{"compound": "surface reaction SiCl3CH2CHCH2* → SiCl2CH2CHCH2* + Cl* on the Si-terminated MnP-type RhSi(011) surface (axes b < a < c)", "method": "rev-vdW-DF2", "remark": "not checked against measurements", "ΔrE for separately adsorbed species [eV]": -1.33}
{"compound": "iron at the Σ5 (310)[001] symmetric tilt grain boundary in bcc molybdenum", "system": "0.78 nm² per solute atom", "method": "PBEsol", "remark": "the same calculation in r2SCAN missed its lab check", "ΔE_seg for the most stable segregation site, bulk Mo substitutional reference (negative = attractive) [eV]": -0.39}
{"compound": "F⁻-mediated aqueous Si–N bond hydrolysis in the Si(NH2)2F-NHSiH3 cluster model of SiN_x", "system": "extra explicit waters: 3, etchant: 1 M, mechanism: associative", "method": "ωB97M-V/C-PCM//B3LYP-D4", "remark": "this method missed its lab check", "G_rel of the 3rd intermediate (adduct, T = 25 °C, zero at isolated reactants) [kJ/mol]": 48.5, "ΔG_TS4 relative to the sum of the isolated reactants (Si-N scission, T = 25 °C) [kJ/mol]": 51.2, "ΔGPC relative to isolated reactants (T = 25 °C) [kJ/mol]": -35.1}
{"compound": "amorphous indium-zinc oxide (5:1 In:Zn)", "system": "In atom (bonded to 5 O; 3.44 Å from the defect) at an O vacancy holding one H (charge +1; as H on metal; the missing O was bonded to 3 In; nearest metals In at 2.1 Å, In at 2.3 Å, In at 2.5 Å, In at 3.1 Å and In at 3.2 Å)", "method": "r2SCAN", "remark": "not checked against measurements; a learned potential made the glass; without the cell's charged background, about 0.2 eV higher per unit of positive charge; with the core hole its sign may differ", "initial-state contribution to the In 1s binding energy shift from the average over In atoms in the defect-free film [eV]": -0.29, "initial-state In 1s core-level binding energy shift relative to the same atom in the defect-free structure [eV]": 0.02}
{"compound": "amorphous SiO2 with 4.1 OH/nm²", "system": "reaction Mo(PhEt)2 → Mo(PhEt)* + PhEt (Mo(PhEt)2 = bis(ethylbenzene)molybdenum), simulation cell cross-section 1.45 nm²", "method": "ωB97M-V//r2SCAN+rVV10", "remark": "r2SCAN+rVV10 missed its lab check on barriers; a lower path may exist; from a constrained structure, not a true saddle; one patch of a glass that a learned potential made; the slab has a lower form", "activation barrier relative to the adsorbed state [eV]": 2.76, "transition-state energy relative to the separated reactants [eV]": 1.41}
{"compound": "the product complex of the gas-phase ligand exchange MoBr4 + AlH3 → MoHBr3 + AlH2Br", "system": "triplet", "method": "r2SCAN-D4//ωB97X-D3(BJ)", "remark": "not checked against measurements", "enthalpy change from the free reactants at 298 K [kJ/mol]": -148.9}
{"compound": "H at the Cu(111)/Ta-terminated rock-salt TaN(111) coincidence interface", "system": "Γ = 1/0.72 atoms/nm², 13:9 interface supercell, twisted by 13.9°, TaN lattice strained -2.3% and -2.3%", "method": "PBEsol", "remark": "the same calculation in r2SCAN missed its lab check; an idealized interface, with no sites tried inside the TaN; the partner has distorted; the conductor would break within itself first", "change in Griffith work of interfacial separation per solute atom (Rice-Wang, negative if embrittling), solute on the TaN fracture surface [eV]": -1.14}
{"compound": "MnP-type RhSb", "system": "r²SCAN geometry, b < a < c setting", "method": "r2SCAN + SOC", "⟨vF⟩ [×10⁵ m/s]": 5.17}
{"compound": "a free-standing (001) film of 6 cation layers cut from β (C2/m) Ga2O3", "system": "indexed on a 12.2 × 3.0 × 5.8 Å cell, 2×1 cell, with 1 × (O replaced by 2 Cl) on each face per 37 Å² cell", "method": "one-shot HSE06 on r2SCAN+rVV10 orbitals and geometries", "remark": "this method missed its lab check; the k-mesh can miss a band edge", "depth of the bulk valence band maximum below the average of the two surface vacuum levels [eV]": 8.74}
{"compound": "oxygen-vacancy–nitrogen complex near the interface of an amorphous Al2O3 film on amorphous InGa3Zn2O8", "system": "in the amorphous Al2O3, 5.2 Å away from interface 1", "method": "HISS", "remark": "one site in one model; the same calculation in HSE06 missed its lab check", "(+3/+2) charge transition level above the VBM of amorphous InGa3Zn2O8 [eV]": 2.16, "(+2/+1) charge transition level above the VBM of amorphous InGa3Zn2O8 [eV]": 2.31, "(+2/0) charge transition level above the VBM of amorphous InGa3Zn2O8 [eV]": 2.31, "(+1/0) charge transition level above the VBM of amorphous InGa3Zn2O8 [eV]": 2.31, "(0/-1) charge transition level above the VBM of amorphous InGa3Zn2O8 [eV]": 2.89}
{"compound": "Cu", "space_group": "Fm-3m", "system": "kink in the B step (close-packed, with a triangular microfacet) on the (111) surface, unreconstructed, from the vicinal (9 11 5) surface with kinks 6.3 Å apart and terraces 7.3 Å wide, mean over the Cu atoms with 11 neighbours within 3.03 Å", "method": "PBEsol", "displacement Δz from the ideal bulk site along the outward normal of the vicinal surface [Å]": 0.04, "average bond length change relative to bulk [%]": -0.2, "centre of the occupied d band (εd − EF) [eV]": -2.81}
{"compound": "the gas-phase dissociation TaCl2(NMe2) → TaCl2 + NMe2", "method": "PBE0-D3(BJ)//ωB97X-D3(BJ)", "remark": "not checked against measurements; a ground state's spin is unsure", "bond dissociation energy (BDE) at 0 K [eV]": 3.88}